Ba2TbTaO6 (space group I4/m)
functional: Boltzmann equation in r2SCAN
share of the lattice thermal conductivity that is tunnelling between modes at 300 K by the Boltzmann equation in r2SCAN: 25 %
mean lattice thermal conductivity at 300 K by the Boltzmann equation in r2SCAN: 1.84 W/(m K)
ratio of the lattice thermal conductivity in r2SCAN at 300 K in the best direction to that in the worst: 1.1
lattice thermal conductivity in r2SCAN at 300 K in the worst direction: 1.80 W/(m K)
mean width of the phonons, as a share of their frequency, in r2SCAN at 300 K: 5.5 %

layered perovskite Sr2TiO4
functional: r²SCAN
share of the lattice thermal conductivity that is tunnelling between modes at 300 K by the Boltzmann equation in r2SCAN: 8 %
ratio of the best direction's lattice thermal conductivity to the worst's at 300 K by the Boltzmann equation in r2SCAN: 1.29
lattice thermal conductivity in its worst direction at 300 K by the Boltzmann equation in r2SCAN: 5.04 W/(m K)
mean width of the phonons, as a share of their frequency, at 300 K by the Boltzmann equation in r2SCAN: 3.6 %
lattice thermal conductivity in its best direction at 300 K by the Boltzmann equation in r2SCAN: 6.53 W/(m K)
free path beyond which half of the heat is carried at 300 K by the Boltzmann equation in r2SCAN: 11.6 nm

Na3Ti2O2(PO4)2F (space group Fmm2)
functional: r²SCAN
share of the lattice thermal conductivity that is tunnelling between modes at 300 K by the Boltzmann equation in r2SCAN: 24 %
ratio of the best direction's lattice thermal conductivity to the worst's at 300 K by the Boltzmann equation in r2SCAN: 1.80
lattice thermal conductivity in its worst direction at 300 K by the Boltzmann equation in r2SCAN: 1.38 W/(m K)
mean width of the phonons, as a share of their frequency, at 300 K by the Boltzmann equation in r2SCAN: 3.9 %
lattice thermal conductivity in its best direction at 300 K by the Boltzmann equation in r2SCAN: 2.49 W/(m K)
free path beyond which half of the heat is carried at 300 K by the Boltzmann equation in r2SCAN: 3.5 nm

RbSrBiO3 (space group P-3)
functional: Boltzmann equation in r2SCAN
share of the lattice thermal conductivity that is tunnelling between modes at 300 K by the Boltzmann equation in r2SCAN: 29 %
mean lattice thermal conductivity in r2SCAN at 300 K: 0.96 W/(m K)
ratio of the best direction's lattice thermal conductivity to the worst's at 300 K by the Boltzmann equation in r2SCAN: 1.42
lattice thermal conductivity in its worst direction at 300 K by the Boltzmann equation in r2SCAN: 0.75 W/(m K)
mean width of the phonons, as a share of their frequency, at 300 K by the Boltzmann equation in r2SCAN: 7.8 %